Computed values

crystal & space group & functional & remark & K/μ & longitudinal sound velocity [km/s] & transverse sound velocity [km/s] & average sound speed v$_{avg}$ [km/s] & Debye temperature T$_D$ [K] & amorphous limit of the lattice thermal conductivity [W/mK] \\
\hline
Ag$_5$BS$_4$ & Pmmn & r2SCAN meta-GGA & - & 3.53 & 3.75 & 1.70 & 1.92 & 216 & 0.57 \\
La4Zn3Si & P4/mmm & r2SCAN meta-GGA & metallic, and in good metals electrons carry most of the heat & 2.77 & 3.48 & 1.72 & 1.93 & 193 & 0.43 \\
Ba3Pd2O7 & I4/mmm & r2SCAN meta-GGA & metallic, and in good metals electrons carry most of the heat & 2.03 & 5.28 & 2.88 & 3.21 & 391 & 1.0 \\
MoPt$_6$Au & P4/mmm & r2SCAN meta-GGA & metallic, and in good metals electrons carry most of the heat & 3.27 & 4.28 & 1.99 & 2.24 & 268 & 0.74 \\
Cu2AuGaTe4 & I-42m & r2SCAN+rVV10 & metallic, and in good metals electrons carry most of the heat & 5.62 & 3.31 & 1.25 & 1.42 & 141 & 0.36 \\
HfTaTe$_4$ & C2/m & r2SCAN+rVV10 & metallic, and in good metals electrons carry most of the heat & 1.37 & 2.71 & 1.65 & 1.82 & 177 & 0.36 \\
Ti$_3$Nb$_2$Mo$_3$ & Immm & r2SCAN meta-GGA & metallic, and in good metals electrons carry most of the heat & 4.46 & 5.27 & 2.19 & 2.48 & 290 & 0.83 \\
BaLaMg$_2$Ru & P4/mmm & r2SCAN meta-GGA & metallic, and in good metals electrons carry most of the heat & 1.80 & 3.82 & 2.16 & 2.40 & 230 & 0.47 \\
BaScMgBi$_2$ & I$\bar{4}$m2 & r2SCAN+rVV10 & metallic, and in good metals electrons carry most of the heat & 1.99 & 3.12 & 1.71 & 1.91 & 179 & 0.36 \\
La$_9$AlGe$_3$S$_{21}$ & R3 & r2SCAN meta-GGA & - & 2.05 & 4.86 & 2.64 & 2.94 & 304 & 0.68 \\
Cu$_3$ZnCr$_8$Se$_{16}$ & R3m & r2SCAN meta-GGA & metallic, and in good metals electrons carry most of the heat & 2.64 & 4.59 & 2.30 & 2.58 & 282 & 0.69 \\
CrRu3 & Imm2 & r2SCAN meta-GGA & metallic, and in good metals electrons carry most of the heat & 1.70 & 6.54 & 3.76 & 4.17 & 523 & 1.4 \\